According to r2SCAN, Y diffusion by exchange with a vacancy in palladium silicide (P-62m) (at a Pd lattice site with a paired Pd vacancy, rich limits bounded by the pure elements or by spontaneously forming vacancies, no competing compounds included) (remark: this method missed its lab check; diffusion in real samples may be far faster) has a Pd-rich activation energy for diffusion via equilibrium vacancies of 2.47 eV and a Si-rich activation energy for diffusion via equilibrium vacancies of 1.43 eV.
According to PBEsol on r2SCAN geometries, W diffusion by exchange with a vacancy in Ni2Al3 (P-3m1) (at an Al lattice site with a paired Al vacancy, rich limits bounded by the pure elements or by spontaneously forming vacancies, no competing compounds included) (remark: the same calculation in r2SCAN missed its lab check; diffusion in real samples may be far faster) has a Ni-rich activation energy for diffusion via equilibrium vacancies of 2.97 eV and an Al-rich activation energy for diffusion via equilibrium vacancies of 4.01 eV.
According to RPBE on r2SCAN geometries, Li migration by the vacancy mechanism in TaN (P-6m2) (on Ta's site, paired with a vacancy of Ta, rich limits set by the pure elements or spontaneous vacancies, ignoring other compounds) (remark: the same calculation in r2SCAN missed its lab check; a structure wasn't relaxed in its final electronic state; diffusion in real samples may be far faster) has a Ta-rich activation energy for diffusion via equilibrium vacancies of 4.96 eV and a N-rich activation energy for diffusion via equilibrium vacancies of 3.07 eV.
At the r2SCAN level, Ge diffusion by exchange with a vacancy in hafnium (P63/mmc) (replacing hafnium, with a hafnium-site vacancy as its partner) (remark: this method missed its lab check on differences between solutes) shows a Q with thermal equilibrium vacancies of 3.19 eV and an Ea for diffusion at constant cv of 0.67 eV.
According to PBEsol on r2SCAN geometries, Ag diffusion by exchange with a vacancy in titanium monosilicide (Pnma) (on the Si site, paired with a V_Si, axes b < c < a, rich limits from the pure elements or spontaneous vacancy formation, competing phases ignored) (remark: the same calculation in r2SCAN missed its lab check; an upper bound; diffusion in real samples may be far faster) has a Ti-rich activation energy for diffusion via equilibrium vacancies of 4.16 eV and a Si-rich activation energy for diffusion via equilibrium vacancies of 5.87 eV.